Mo (molybdenum) in Im-3m, No. 229, ordered alloy with copper at a site fraction x = 1/16 on the molybdenum sublattice, Mo15Cu (Pm-3m), neutral cell, [100] uniaxial tension with lateral and shear stresses relaxed by DFT (PBEsol) (remark: not checked against measurements; earlier instabilities weren't tested) -> ideal tensile strength (ITS, first local maximum in true stress) 23.9 GPa, nominal tensile strain at the stress maximum 11.9 %, solute-induced relative change in the host's ideal strength in tension -20.8 %
Ru (elemental ruthenium) in P63/mmc, No. 194, ordered alloy with aluminum at a site fraction x = 1/16 on the ruthenium sublattice, P-6m2 Ru15Al cell, zero net charge, [0001] tensile loading, transverse and shear stresses relaxed by DFT (PBEsol) (remark: not checked against measurements; earlier instabilities weren't tested; the pure host has one before its peak) -> ideal tensile strength (ITS, first local maximum in true stress) 36.0 GPa, nominal tensile strain at the stress maximum 12.5 %, solute-induced relative change in the host's ideal strength in tension -24.4 %
Cu (copper) in Fm-3m, No. 225, ordered alloy with molybdenum at a site fraction x = 1/16 on the copper sublattice, charge-neutral Cu15Mo supercell (Im-3m) under uniaxial tensile stress along [110] by DFT (r2SCAN) (remark: not checked against measurements; run without spin, though a magnetic state lies lower at the highest stress; earlier instabilities weren't tested) -> ideal tensile strength (ITS, first local maximum in true stress) 4.70 GPa, nominal tensile strain at the stress maximum 6.9 %, solute-induced relative change in the host's ideal strength in tension -13.5 %
NbN in Fm-3m, under a constant hydrostatic pressure of 8 GPa, in tension along [111], other stresses relaxed, stress and strain counted from the hydrostatic state by DFT (PBEsol) (remark: not checked against measurements; in r2SCAN the structure is unstable, or nearly so, even before it's strained; another distortion may set in much earlier; earlier instabilities weren't tested) -> ideal tensile strength (ITS, first local maximum in true stress) 112.3 GPa, nominal tensile strain at the stress maximum 52.5 %